DFT results

Q: What does transition-state theory on r2SCAN+rVV10 (no better than guessing on published processes) give for the initial uptake of bis(cyclopentadienyl)ruthenium after the inhibitor 3-hexyne (100 Pa; a full layer wherever it stays) on pair of bare Ru(0001) and, as its reference, amorphous SiO2 with 4.1 OH/nm² (p_precursor = 10 Pa) (remark: this method missed its lab check on sticking probabilities; first steps on ideal surfaces, not a film's selectivity; one patch of a glass that a learned potential made; the slab has a lower form; this approach missed its lab check on selectivity; uptake on Ru(0001) is rough)?
A: The log10 of the uptake rate on Ru(0001) over that on SiO2 (150 °C) is -10.3, the log10 of the uptake rate on Ru(0001) over that on SiO2 (250 °C) is -9.3 and the log10 of the uptake rate on Ru(0001) over that on SiO2 (350 °C) is -8.5.